Computed values

crystal & space group & theory & result \\
\hline
hexagonal Ga3 Mg3 Rh2 Ru1 & No. 189 & r²SCAN & bulk modulus B 120 GPa \\
trigonal Ba3 Ge2 O8 Sn1 & No. 164 & HSE & calculated smallest valence-to-conduction band separation at the same k-point 3.96 eV; calculated band-gap energy (incl. SOC) 3.34 eV; calculated smallest direct gap including spin–orbit coupling (SOC) 3.93 eV \\
orthorhombic Co5 Fe3 & No. 65 & r²SCAN & Re εr at 633 nm wavelength -0.54; imaginary dielectric function ε2(633 nm) 18 \\
La8Bi3Sb3 & C2 & r2SCAN+rVV10 & La-site μ_spin magnitude (incl. SOC) 0.18 Bohr magnetons; total spin moment (SOC included) 3.52 μB per formula unit \\
tetragonal Ba3 La1 Sr12 & No. 123 & r²SCAN & V/N 57.0 Å3/atom \\
trigonal Ba3 Bi2 Ca1 O9 & No. 164 & r²SCAN & energy above the ground-state hull 7 meV atom⁻¹; crystal binding energy relative to isolated atoms 4.79 eV atom⁻¹; mass density 7.09 g/cm^3; DFT+SOC formation energy -2.174 eV atom⁻¹ \\
monoclinic As3 C3 Ta4 Ti2 & No. 15 & r²SCAN & 3d-projected local density of states at the Fermi level per eV per titanium atom 0.45; 5d-projected local density of states at the Fermi level per eV per tantalum atom 0.32; 2p-projected local density of states at the Fermi level per eV per carbon atom 0.045; 4s-projected local density of states at the Fermi level per eV per arsenic atom 0.009; 4p-projected local density of states at the Fermi level per eV per arsenic atom 0.075 \\
Cs2NaScP2 & Ibam & r2SCAN+rVV10 & electron effective mass m* 0.54 m_e \\
monoclinic Hf1 Rb3 S6 Y2 & No. 12 & r2SCAN+rVV10 & Re εr at 633 nm wavelength 4.8; imaginary dielectric function ε2(633 nm) 1.1 \\
orthorhombic Ni4 Sc3 Si2 Sn2 & No. 71 & r²SCAN & average Bader charge of Sc 1.53 e; average Bader charge of Ni -0.51 e; average Bader charge of Sn -1.02 e; average Bader charge of Si -0.25 e \\
orthorhombic Cs3 O2 Pt1 & No. 58 & r2SCAN+rVV10 & TN 3.1 K; mean-field transition temperature TMF 6.6 K; ΘCW 0.24 K; bandwidth of the spin-wave dispersion 4.2 meV; max. magnon speed 2.1 km s⁻¹ \\
monoclinic Fe2 Pt8 V1 & No. 12 & r²SCAN & average QTAIM atomic volume of V 9.1 Å³; average QTAIM atomic volume of Fe 9.7 Å³; average QTAIM atomic volume of Pt 16.6 Å³ \\